Computed values

Task: estimate the DFT-r2SCAN result for orthorhombic Hf₃Nb₃Ir₂ [Pmm2, orthorhombic].
Answer: bulk modulus 194 GPa

Task: estimate the DFT-HSE06 result for trigonal Mo₂CrTaN₄ [P-3m1, trigonal] (at the lattice parameters of Mo₂CrRuN₄).
Answer: bulk modulus 393 GPa